Task: estimate the r2SCAN+rVV10 result for Na2AgScI6 (R3).
Answer: ΔHf -1.18 eV atom⁻¹

Task: estimate the r2SCAN+rVV10 result for Y4AsTe3 (I4/mmm).
Answer: ΔHf -1.63 eV atom⁻¹

Q: What does DFT-r2SCAN give for Hf3Ni12Zn (P4/mmm)?
A: The ΔHf is -0.39 eV atom⁻¹.

Task: estimate the DFT-r2SCAN result for LaAg3Au (P21/m).
Answer: ΔHf -0.37 eV atom⁻¹

Q: What does DFT-r2SCAN give for Zn2HfF8 (C2/m)?
A: The ΔHf is -3.20 eV atom⁻¹.

Task: estimate the r2SCAN+rVV10 result for Mg2InBi (P4/mmm).
Answer: ΔHf -0.11 eV atom⁻¹

Q: What does DFT-r2SCAN give for Ti6MoIr5 (Cmmm)?
A: The ΔHf is -0.87 eV atom⁻¹.

Task: estimate the r2SCAN+U+rVV10 result for Rb2VBr2Cl4 (I4/mmm).
Answer: ΔHf -1.66 eV atom⁻¹

Q: What does r2SCAN+rVV10 give for C15H16N2O3S (P-1)?
A: The ΔHf is -0.20 eV atom⁻¹.

Task: estimate the DFT-r2SCAN result for ScTi3Sn2C2 (P3m1).
Answer: ΔHf -0.79 eV atom⁻¹

Task: estimate the DFT-r2SCAN result for LiYb3Cd2 (P-3m1).
Answer: ΔHf -0.27 eV atom⁻¹

Task: estimate the r2SCAN+rVV10 result for BaPdZrSe3 (P21/m).
Answer: ΔHf -1.62 eV atom⁻¹